DFT results

LuVO4 in P4/nbm by r2SCAN+SOC -> magnitude of the valence-band spin splitting 0.00 meV, valence-band linear Rashba/Dresselhaus spin-splitting coefficient 0.00 eV Å, conduction-band spin splitting 0.00 meV, conduction-band spin-splitting coefficient α 0.00 eV Å
BrH3K4 in P-3m1 by r2SCAN+SOC -> magnitude of the valence-band spin splitting 0.00 meV, valence-band linear Rashba/Dresselhaus spin-splitting coefficient 0.00 eV Å, conduction-band spin splitting 0.00 meV, conduction-band spin-splitting coefficient α 0.00 eV Å
MoN4WZn2 in P-6m2 by r2SCAN+SOC -> magnitude of the valence-band spin splitting 0.00 meV, conduction-band spin splitting 42 meV
O3P2 in P21/c by r2SCAN+SOC -> magnitude of the valence-band spin splitting 0.00 meV, valence-band linear Rashba/Dresselhaus spin-splitting coefficient 0.00 eV Å, conduction-band spin splitting 0.00 meV, conduction-band spin-splitting coefficient α 0.00 eV Å